Simulation summary

* L21 FeCo<sub>2</sub>Si: DFT (r2SCAN) spectral width of the transparent region above the lowest plasmon frequency 0.08 eV, width of the photon-energy interval showing hyperbolic behaviour 0.00 eV, chroma 9, CIE L* 82, a* value -9, b* 0.0
* Sr2Y3Te6 (C2/m): r2SCAN+rVV10 spectral width of the transparent region above the lowest plasmon frequency 1.29 eV, width of the photon-energy interval showing hyperbolic behaviour 0.01 eV, chroma 9, CIE L* 59, a* value -7, b* -6
* intermetallic Sr<sub>3</sub>Hg<sub>2</sub> (P4/mbm): DFT (r2SCAN) spectral width of the transparent region above the lowest plasmon frequency 0.00 eV, width of the photon-energy interval showing hyperbolic behaviour 0.00 eV, chroma 6, CIE L* 87, a* value 2, b* -5
* thallium calcium oxide TlCa<sub>4</sub>O<sub>5</sub> (I4/m): r2SCAN+rVV10 spectral width of the transparent region above the lowest plasmon frequency 0.67 eV, width of the photon-energy interval showing hyperbolic behaviour 1.28 eV, chroma 12, CIE L* 46, a* value -2, b* -12
* La4GeSbTe2 (P2/m): DFT (r2SCAN) spectral width of the transparent region above the lowest plasmon frequency 0.14 eV, width of the photon-energy interval showing hyperbolic behaviour 0.00 eV, chroma 3, CIE L* 64, a* value -3, b* -1
* cesium lithium arsenide Cs<sub>2</sub>Li<sub>2</sub>As (R-3m): DFT (r2SCAN) spectral width of the transparent region above the lowest plasmon frequency 0.04 eV, width of the photon-energy interval showing hyperbolic behaviour 0.33 eV, chroma 9, CIE L* 44, a* value 8, b* -5
* LiYB12 (Fm-3m): DFT (r2SCAN) spectral width of the transparent region above the lowest plasmon frequency 1.71 eV, width of the photon-energy interval showing hyperbolic behaviour 0.00 eV, chroma 6, CIE L* 65, a* value -4, b* -4
* antiperovskite InHo<sub>3</sub>N: DFT (r2SCAN) spectral width of the transparent region above the lowest plasmon frequency 0.38 eV, width of the photon-energy interval showing hyperbolic behaviour 0.00 eV, chroma 6, CIE L* 79, a* value -2, b* 6
* rock salt thorium mononitride: DFT (r2SCAN) spectral width of the transparent region above the lowest plasmon frequency 0.00 eV, width of the photon-energy interval showing hyperbolic behaviour 0.00 eV, chroma 49, CIE L* 80, a* value -7, b* 49
* intermetallic Li<sub>2</sub>NiIn (F-43m): DFT (r2SCAN) spectral width of the transparent region above the lowest plasmon frequency 0.00 eV, width of the photon-energy interval showing hyperbolic behaviour 0.00 eV, chroma 5, CIE L* 80, a* value 4, b* -3
* Sc<sub>5</sub>As<sub>4</sub>S (Immm): DFT (r2SCAN) spectral width of the transparent region above the lowest plasmon frequency 0.00 eV, width of the photon-energy interval showing hyperbolic behaviour 0.00 eV, chroma 2, CIE L* 68.5, a* value -2, b* 0.0
* indium sulfide In<sub>11</sub>S<sub>16</sub> (P-4m2): DFT (r2SCAN) spectral width of the transparent region above the lowest plasmon frequency 1.79 eV, width of the photon-energy interval showing hyperbolic behaviour 0.00 eV, chroma 7, CIE L* 53, a* value -1, b* -6
* YMgO (Cmce): DFT (r2SCAN) spectral width of the transparent region above the lowest plasmon frequency 0.15 eV, width of the photon-energy interval showing hyperbolic behaviour 1.29 eV, chroma 1, CIE L* 87, a* value 0.00, b* 0.0
* lithium titanium oxide Li<sub>2</sub>Ti<sub>3</sub>O<sub>6</sub> (Fddd): DFT (r2SCAN) spectral width of the transparent region above the lowest plasmon frequency 0.77 eV, width of the photon-energy interval showing hyperbolic behaviour 0.32 eV, chroma 21, CIE L* 27, a* value -9, b* -20
* cubic VSrO<sub>3</sub> (Pm-3m): DFT (r2SCAN) spectral width of the transparent region above the lowest plasmon frequency 1.36 eV, width of the photon-energy interval showing hyperbolic behaviour 0.00 eV, chroma 17, CIE L* 45, a* value 0.00, b* -17
* yttrium scandium telluride Y<sub>2</sub>ScTe<sub>4</sub> (C2/m): DFT (r2SCAN) spectral width of the transparent region above the lowest plasmon frequency 0.61 eV, width of the photon-energy interval showing hyperbolic behaviour 0.00 eV, chroma 6, CIE L* 61.7, a* value -1, b* -6